Calculated properties

| formula | method | net change in energy since the start [eV] |
|---|---|---|
| Si: silicon with 1 O and 1 H added, and 1 Si removed, in charge state −1, structure 29355b | PBEsol | -1.88 |
| HfO2: monoclinic HfO2 with 1 C, 1 F and 3 H added, and 1 O removed, structure 70d9c1 | PBEsol | -3.89 |